First-principles data

When a gain peak (mostly the scissor of CH2 bonded to C and Si) in the infrared difference spectrum (after less before, reacting groups only, field normal to the surface, 20 cm-1 line width) of the step Si-H* + Si(nPr)(OMe)3 → Si-Si(nPr)(OMe)2* + MeOH on Si(100)-(2×1):H with one H bonded to each Si of every dimer (1.2 nm² cell) is calculated with r2SCAN+rVV10 (remark: not checked against measurements; this method's intensities are noisy on Si and Ge, and weak ones by twofold or more; the product may have lower forms), the IR intensity gain per cell, expressed as a single line of equal peak height is 3.0 km/mol.